Q: What does r²SCAN+rVV10 give for triclinic C14H14F6N2O6S2 in P-1?
A: The EFG Vzz (N) is 2.12 ×10²¹ V/m², the quadrupole asymmetry parameter for nitrogen is 0.14, the absolute value of eQV_zz/h at the nitrogen nucleus is 1.05 MHz, the highest zero-field quadrupole resonance frequency of the N nuclei is 0.823 MHz, the EFG Vzz (S) is 2.76 ×10²¹ V/m² and the quadrupole asymmetry parameter for sulfur is 0.53.